Simulation summary

According to HSE06 on r2SCAN geometries, an In atom (bonded to 5 O at 2.01 to 2.28 Å) in low-density a-InGaZnO4 (ρ = 5.53 g/cm³) (pristine structure from quench run 4) (remark: such values missed their lab check, which had only other elements; a learned potential made the glass) has a ¹¹⁵In quadrupole coupling C_Q (eQV_zz/h) of 331 MHz. According to RPBE-D3//r2SCAN+rVV10, HCl adsorbed on bare monoclinic ZrO2(001) (coverage 0.93 per nm², reacted: split into Cl (on Zr) and H (on O), 1 Cl-H bond opened) (remark: not checked against measurements; the surface is metastable, as it has a lower form) has an adsorption energy of the reacted state relative to the gas-phase molecule (negative if exothermic) of -2.34 eV. According to harmonic transition-state theory on RPBE//rev-vdW-DF2, SiF3N(CH3)2* decomposition to N(CH3)2* + SiF3* on an Si-terminated PtSi(011) slab with axes labelled so that b < a < c (remark: the reactant is unbound in this method, so this means little) has a log₁₀ of the forward rate constant kf (s⁻¹) at 200 °C of 7.1, a log₁₀ of the forward rate constant kf (s⁻¹) at 300 °C of 8.0 and a log₁₀ of the forward rate constant kf (s⁻¹) at 400 °C of 8.6. At the RPBE ΔSCF on r2SCAN+rVV10 geometries level, a Ga atom (in C2H5Ga; bonded to C, and to 2 Ni of the surface) of reacted GaEt3 (split into C2H5Ga (on Ni) and 2 × C2H5 (on Si)) on bare NiSi(010), in the setting Pnma, whose b is the shortest axis (coverage 0.89 per nm²) (remark: not checked against measurements; the thin slab distorts; the surface is metastable, as it has a lower form; other products may be lower) shows a core-level Ga 2p3/2 binding-energy shift (relative to Ga bonded to 3 C in gaseous GaEt3, after adding the adsorbate-free surface's work function) of -1.45 eV. According to r²SCAN, non-polar orthorhombic (Pbcn) Hf0.5Zr0.5O2 with Lu on 6.25% of the cation sites and compensating vacancies on 1.56% of the O sites (stress-free, one quasi-random Hf15Zr15Lu2O63 cell) (remark: not checked against measurements) has an energy above the polar orthorhombic phase (Pca2_1) of 77.2 meV per formula unit. According to transition-state theory on PBE0-D3(BJ), the gas-phase reaction InCl2(OtBu) → InCl2(OH) + Me2C=CH2 (remark: not checked against measurements) has a log10 of the high-pressure-limit rate constant in s⁻¹ at 200 °C of -10.7, a log10 of the high-pressure-limit rate constant in s⁻¹ at 300 °C of -6.3 and a log10 of the high-pressure-limit rate constant in s⁻¹ at 400 °C of -3.2. At the RPBE//rev-vdW-DF2 level, the reaction Zr(N(CH3)2)(Cp)* → Zr(Cp)* + N(CH3)2* on Si-terminated ZrSi2(021) (axes c < a < b) (remark: the top lies below the separated reactants or products) shows an ETS − EIS, with the adsorbed reactant as initial state of -0.03 eV. According to PBE0-D3(BJ)//ωB97X-D3(BJ), gaseous HfF(NMe2)3 (name: tris(dimethylamido)fluorohafnium) (remark: not checked against measurements; the ion is at best metastable) has an adiabatic EA of -0.56 eV and a vertical detachment energy (VDE) of the anion of 0.72 eV. At the detailed balance with unit sticking on optB88-vdW//rev-vdW-DF2 level, surface-bound Si(CH3)3(N(C(CH3)(NCH3))(CH3)) on a (0001)-oriented ruthenium substrate (remark: the same calculation in rev-vdW-DF2 missed its lab check on binding energies) shows a log10 k_des (s⁻¹) at 200 °C of -0.1, a log10 k_des (s⁻¹) at 300 °C of 3.7 and a log10 k_des (s⁻¹) at 400 °C of 6.4. According to r2SCAN+rVV10, a Hf atom (in C11H13Hf; bonded to 11 C, and to Cl of the surface) of reacted HfCp2Me2 (split into C11H13ClHf (with Cl from the slab, with no bond to the surface) and CH3 (on Si)) on chlorine-passivated Si(100)-2×1 surface with a single Cl on every dimer atom (adsorption density 0.85 nm⁻²) (remark: other products may be lower) has a minimum Hf–C bond length of 2.24 Å, a largest bond length d(Hf–C) of 2.53 Å, a d(Hf–Cl_surf) of 2.41 Å and a z − z(top heavy atom of the adsorbate-free surface) of 3.9 Å. According to LDA on r2SCAN+rVV10 geometries, the 180° DW on (010) in o-HfO2 (Pca21) (with the tetragonal pattern reversed and the polar layers in register, which is locally Pbca, strained across the polar axis by +1.5% along a and 0% along b) (remark: not checked against measurements) has a σDW of -30.2 mJ/m² and a barrier for the whole wall to move one step, with oxygen staying in its cation tetrahedron of 674.0 mJ/m². At the LC-ωPBE-D3(BJ)/SMD//B3LYP-D4 level, hydrolytic Nb–N bond scission by H2O in aqueous solution (oxidised niobium nitride surface modelled as a NbO(OH)2-NHNbO(OH)2 cluster) (hydrolytic cleavage in neat water with 3 additional explicit waters) (remark: this method missed its lab check; the change with temperature is unreliable; the metal has fewer neighbors than in many solids, so may react far more easily than its film; the metal may hold too few waters; ωB97M-V's barriers on metals are below measured ones; forms with a further bridge, which can be much lower, were left out) shows a base-10 logarithm of the per-bond Eyring rate (s⁻¹) in neat water at 80 °C of 8.0 and a base-10 logarithm of the per-bond Eyring rate (s⁻¹) in neat water at 160 °C of 9.1.